{"compound": "orthorhombic YLaO3", "method": "DFT-HSE06", "optical dielectric constant": 4.00, "lowest Γ-point optical vibrational wavenumber [cm^-1]": 61, "highest zone-centre phonon wavenumber with the longitudinal-optical (LO) correction [cm^-1]": 621}
{"compound": "celestine (SrSO4)", "space_group": "Pnma", "method": "a learned potential, on slabs that it relaxed and DFT didn't", "average surface energy of the equilibrium crystal shape from slabs relaxed with a machine-learned potential rather than DFT [J m⁻²]": 0.56, "percentage area of the dominant form in the equilibrium habit, from slabs optimised with a machine-learned interatomic potential and not DFT [%]": 45, "Wulff shape flatness (MLIP-relaxed slabs, no DFT relaxation)": 1.11, "elongation of the equilibrium crystal shape from slabs relaxed with a machine-learned potential rather than DFT": 1.07, "Wulff particle sphericity Ψ (surface slabs relaxed by a machine-learning force field, not DFT)": 0.891}
{"compound": "orthorhombic Al5Sb3Te3", "space_group": "P2221", "method": "r2SCAN+rVV10", "volume [Å^3/atom]": 30.4}
{"compound": "tetragonal Al8FeY2", "space_group": "P4/mmm", "method": "DFT-r2SCAN", "average energy of a set of vacancies [eV]": 1.32}
{"compound": "tetragonal PbBaBr2F2", "space_group": "P4mm", "method": "DFT-HSE06", "remark": "with spin-orbit coupling", "decomposition energy (negative if stable) [meV/atom]": 41}
{"compound": "HoNiSi", "space_group": "Pnma", "system": "neutral Ni vacancy", "method": "DFT-r2SCAN", "remark": "4f moments left out", "change in net magnetic moment per vacancy [Bohr magnetons]": 0.00}
{"compound": "cubic AuPd6V", "space_group": "Fm-3m", "method": "DFT-r2SCAN", "shear modulus [GPa]": 56, "tensile modulus [GPa]": 151}
{"compound": "orthorhombic PtCa2N2", "space_group": "Immm", "method": "r2SCAN+rVV10", "volume [Å^3/atom]": 14.8}
{"compound": "monoclinic Zn3Te2Se", "space_group": "Cc", "system": "Cl interstitial", "method": "r2SCAN+rVV10", "remark": "with the framework broken", "Eb of one added Cl atom [eV]": -1.02}
{"compound": "tetragonal Nb4Ta3Ag8AsO24", "space_group": "I4/mmm", "method": "DFT-HSE06", "calculated band gap [eV]": 2.72}
{"compound": "Zn4B6O13", "space_group": "I-43m", "method": "DFT-r2SCAN", "formation energy per atom [eV/atom]": -2.31}
{"compound": "cubic Nb3Ta", "space_group": "Fm-3m", "method": "DFT-r2SCAN", "shear modulus [GPa]": 39, "tensile modulus [GPa]": 110}
{"compound": "orthorhombic NbNaO3", "space_group": "Pna21", "system": "(1 1 0) surface", "method": "DFT-r2SCAN", "surface energy [J m⁻²]": 0.93}
{"compound": "monoclinic SrH2O", "space_group": "P21/m", "system": "(1 0 -2) surface", "method": "DFT-r2SCAN", "surface energy [J m⁻²]": 0.39}
{"compound": "Co7NiSi16", "space_group": "Fm-3m", "method": "DFT-PBEsol", "formation energy per atom [eV/atom]": -0.58}
{"compound": "orthorhombic Cu7Ni5", "space_group": "Cmmm", "method": "DFT-r2SCAN", "volume [Å^3/atom]": 11.0}
{"compound": "tetragonal Ru2NiU", "space_group": "P4/mmm", "method": "DFT-r2SCAN", "remark": "the magnetic order is undecided", "net spin moment [μ_B/atom]": 0.12}
{"compound": "Cs2HgSiTe4", "space_group": "I-42m", "method": "DFT-HSE06", "calculated band gap [eV]": 1.65}
{"compound": "tetragonal Sr4As2S", "space_group": "I-42d", "method": "DFT-HSE06", "formation energy per atom [eV/atom]": -1.55}
{"compound": "tetragonal AgAcOSe", "space_group": "P4/nmm", "method": "the study of doping limits (r2SCAN, against HSE06's band edges)", "p-type pinning energy relative to the VBM [eV]": -0.55, "n-type doping limit below the CBM [eV]": 0.72}
{"compound": "8H-TaCrBa2O6", "method": "PBEsol+U, on the structure from r2SCAN", "optical dielectric constant": 5.35}
{"compound": "orthorhombic V3OsIn12O28", "space_group": "Imm2", "method": "DFT-r2SCAN", "maximum magnetic moment on an individual atom [Bohr magnetons]": 1.04, "saturation magnetisation μ_0M_s [T]": 0.00, "energy of the lowest non-ferromagnetic order relative to the ferromagnetic state [meV per magnetic atom]": -9}
{"compound": "hexagonal TaPr3O4I6", "space_group": "P63/m", "method": "r2SCAN+rVV10", "crystallographic density Dx [g/cc]": 6.13, "decomposition energy (negative if stable) [meV/atom]": 41}
{"compound": "cubic Ag3Ge5P6", "space_group": "I-43m", "method": "DFT-HSE06", "net spin moment [μ_B/atom]": 0.00}
{"compound": "tetragonal CdPd6Nb", "space_group": "P4/mmm", "system": "(1 1 3) surface", "method": "DFT-r2SCAN", "surface energy [J m⁻²]": 1.70}
{"compound": "rhombohedral PdFe2MgO6", "space_group": "R3", "method": "r2SCAN+U", "crystallographic density Dx [g/cc]": 5.45, "decomposition energy (negative if stable) [meV/atom]": 34}
{"compound": "tetragonal GaHg2CuTe4", "space_group": "I-4", "method": "the study of doping limits (r2SCAN, against HSE06's band edges)", "n-type doping limit below the CBM [eV]": -0.11, "p-type pinning energy relative to the VBM [eV]": -0.01, "lower of the n-type and p-type doping limits [eV]": -0.11}
{"compound": "tetragonal SnHgRb2Se4", "space_group": "I-42m", "method": "DFT-r2SCAN", "ion-clamped dielectric constant (r²SCAN)": 5.60}
{"compound": "orthorhombic Cu4Sc3Ge4", "space_group": "Immm", "method": "r2SCAN+rVV10", "crystallographic density Dx [g/cc]": 6.59, "decomposition energy (negative if stable) [meV/atom]": -40, "cohesive energy of the solid [eV/atom]": 4.76, "total density of states (TDOS) at EF [per eV per atom]": 0.19}
{"compound": "monoclinic Al2Cu2Se3S", "space_group": "C2", "method": "DFT-r2SCAN", "calculated smallest valence-to-conduction band separation at the same k-point [eV]": 1.67}
{"compound": "HfTiAl", "space_group": "P63/mmc", "system": "(21-30) surface", "method": "DFT-r2SCAN", "surface energy [J m⁻²]": 2.18}
{"compound": "orthorhombic RhScSi", "space_group": "Pnma", "system": "(1 0 1) surface", "method": "DFT-r2SCAN", "surface energy [J m⁻²]": 1.65}